Simulation summary

monoclinic HfLi₂O₃ (space group C2/c, no. 15), partner: Li(110) | PET-OMAD, on a structure that it relaxed and DFT didn't | interfacial work of adhesion to (110)-oriented lithium, with both relaxation and energies from an ML potential rather than DFT: 1.03 J m-2